HSE gives a Ga atom occupying a Sn lattice site paired with a Nb atom occupying a Sn lattice site in rutile tin dioxide (charge +1, spin 1/2, about Cs symmetry, nucleus: Sn with 6 O at 2.05 to 2.09 Å, 4.85 Å from the atom with the most spin, mean of 2 alike) (remark: the isotropic part lacks core polarization) an isotropic ¹¹⁹Sn hyperfine coupling a of 12.6 MHz and an axial ¹¹⁹Sn hyperfine coupling b (A∥ = a + 2b) of -0.64 MHz.